Computed values

- MgScS<sub>2</sub> [R-3m, No. 166], neutral S<sub>i</sub>, 28-atom cell, μ<sub>i</sub> = μ<sub>i</sub>(pure element): MACE-MPA-0 (machine-learned potential) formation energy 1.62 eV
- La<sub>3</sub>Y<sub>2</sub>LuO<sub>9</sub> [P3m1, No. 156], neutral Lu<sub>Y</sub> (site 1 of 2), 30-atom cell, μ<sub>i</sub> = μ<sub>i</sub>(pure element): GGA-PBEsol formation energy 0.21 eV
- Ta<sub>2</sub>Mo [I4/mmm, No. 139], neutral Ta<sub>Mo</sub>, supercell of 27 atoms, under tantalum-rich conditions: PET-OMat-S (machine-learned potential) formation energy 0.19 eV
- Co<sub>3</sub>Ni [P6<sub>3</sub>/mmc, No. 194], neutral H<sub>i</sub>, supercell of 24 atoms, under cobalt-rich conditions: vdW-DF-cx (remark: doubtful: it includes the strain energy of another functional's geometry) formation energy -0.04 eV
- SrRh<sub>2</sub>B<sub>2</sub>N [I4/mmm, No. 139], neutral V<sub>N</sub>, 30-atom cell, μ<sub>i</sub> = μ<sub>i</sub>(pure element): HSE (remark: doubtful: it includes the strain energy of another functional's geometry) formation energy 1.05 eV
- Mo<sub>2</sub>V<sub>2</sub>S<sub>3</sub>Te<sub>5</sub> [P3m1, No. 156], neutral v<sub>Mo</sub> (site 1 of 2), 36-atom cell, μ<sub>i</sub> = μ<sub>i</sub>(pure element): rVV10 formation energy 3.13 eV
- MgTiPd [P4/nmm, No. 129], neutral V<sub>Ti</sub>, 54-atom cell, μ<sub>i</sub> = μ<sub>i</sub>(pure element): GGA-PBEsol (remark: doubtful) formation energy 3.39 eV
- SrGe<sub>2</sub>O<sub>5</sub> [P-1, No. 2], neutral H<sub>i</sub>, 48-atom cell, μ<sub>i</sub> = μ<sub>i</sub>(pure element): PET-OMat-S (machine-learned potential) formation energy -0.01 eV